DFT results

crystal; space group; theory; result
Ge1 Na2 O6 U1; P4₂/m, #84; r2SCAN meta-GGA; "nearest neighbours (Ge–O) 1.76 Å; nearest neighbours (U–O) 1.83 Å; nearest neighbours (Na–O) 2.13 Å"
triplite-type Cd₂(PO₄)F; -; r2SCAN meta-GGA; "nearest neighbours (P–O) 1.54 Å; nearest neighbours (Cd–O) 2.22 Å; nearest neighbours (Cd–F) 2.28 Å"
CoScCl6; C2; r²SCAN+U+rVV10; "nearest neighbours (Co–Cl) 2.26 Å; nearest neighbours (Sc–Cl) 2.47 Å"
Ge2 La1 Pt5; Immm, #71; r2SCAN meta-GGA; "nearest neighbours (Pt–Ge) 2.41 Å; nearest neighbours (La–Ge) 3.20 Å"
La4AuGaN; Cmcm; r2SCAN meta-GGA; "nearest neighbours (La–N) 2.51 Å; nearest neighbours (La–Au) 2.88 Å; nearest neighbours (La–Ga) 3.04 Å"
MoNiAs2; P63/mmc; r2SCAN meta-GGA; "nearest neighbours (Ni–As) 2.40 Å; nearest neighbours (Mo–As) 2.56 Å"
Hf1 N1 Ni1 O1; P2₁/m, #11; r2SCAN meta-GGA; "nearest neighbours (Ni–N) 1.92 Å; nearest neighbours (Hf–O) 2.09 Å"
In1 Ni2 Ta1; Fm3̄m, #225; r2SCAN meta-GGA; "nearest neighbours (Ni–In) 2.65 Å; nearest neighbours (Ni–Ta) 2.65 Å"
Ru1 Sc1 Sn1; P4/nmm, #129; r2SCAN meta-GGA; "nearest neighbours (Ru–Sn) 2.71 Å; nearest neighbours (Sc–Ru) 2.77 Å"
Cu3 Fe4 Nd1 O12; Im3̄, #204; r²SCAN+U; "nearest neighbours (Cu–O) 1.87 Å; nearest neighbours (Fe–O) 2.00 Å; nearest neighbours (Nd–O) 2.61 Å"
La3Ni2Rh4; P-1; r2SCAN meta-GGA; "nearest neighbours (Ni–Rh) 2.59 Å; nearest neighbours (Ni–Ni) 2.60 Å; nearest neighbours (La–Rh) 2.98 Å"
Ga1 In1 Mg1; F4̄3m, #216; r2SCAN meta-GGA; "nearest neighbours (In–Ga) 2.80 Å; nearest neighbours (Mg–Ga) 2.80 Å"
Dy1 Mn12; I4̄m2, #119; r2SCAN meta-GGA; "nearest neighbours (Mn–Mn) 2.51 Å; nearest neighbours (Dy–Mn) 3.13 Å"
Rh4 Sc7 Y3; C2/m, #12; r2SCAN meta-GGA; "nearest neighbours (Sc–Rh) 2.60 Å; nearest neighbours (Y–Rh) 3.00 Å"
Y2Ru5InSi2; P4/mbm; r2SCAN meta-GGA; "nearest neighbours (Ru–Si) 2.36 Å; nearest neighbours (Ru–In) 2.80 Å; nearest neighbours (Y–Si) 2.85 Å"
Ag1 In1 La1; Imm2, #44; r2SCAN meta-GGA; "nearest neighbours (Ag–In) 2.84 Å; nearest neighbours (La–In) 3.34 Å; nearest neighbours (La–Ag) 3.36 Å"